DFT results

compound & symmetry & system & method & remark & result \\
\hline
Co2 Si2 Tb1 & I4/mmm & - & HSE06 & - & total magnetic moment per atom 1.21 μB per atom \\
Ga2AlAsSb2 & P3m1 & +2.25% uniaxial strain along [0001] & BEEF-vdW & - & average DOS within approximately ±0.2 eV of the Fermi level 0.042 states/eV per atom; total energy per atom referenced to zero strain 3.947 meV atom⁻¹; uniaxial stress (tension positive) 2.022 GPa \\
CaWSe$_4$ & I4$_1$/a & - & optB88-vdW & - & enthalpy of formation -0.79 eV/atom \\
ZrTiSb & P4/nmm & - & r2SCAN & - & enthalpy of formation -0.74 eV/atom \\
NiBi$_2$ & C2/m & - & r2SCAN & - & average volume per atom 24.1 Å3/atom \\
BaAg2P2 & I4/mmm & - & MACE-MPA-0 (machine-learned potential) & - & shear modulus (VRH average) 36.00 GPa; isotropic Young's modulus in the Voigt–Reuss–Hill (VRH) scheme 91.55 GPa; single-crystal elastic constant C11 118.8 GPa; single-crystal elastic constant C12 35.05 GPa; single-crystal elastic constant C13 46.95 GPa; single-crystal elastic constant C33 105.8 GPa \\
B$_2$Al$_4$P$_5$As & P3m1 & under biaxial strain of +1.5% in the (0001) plane & HSE06 & without LO-TO splitting & top zone-centre optical mode 729 1/cm \\
CaMg$_2$Bi$_2$ & P$\bar{3}$m1 & under biaxial strain of +1.5% in the (0001) plane & vdW-DF3-opt2 & - & total energy per atom referenced to zero strain 3.380 meV atom⁻¹; ⟨σ$_∥$⟩ (tension positive) 1.197 GPa \\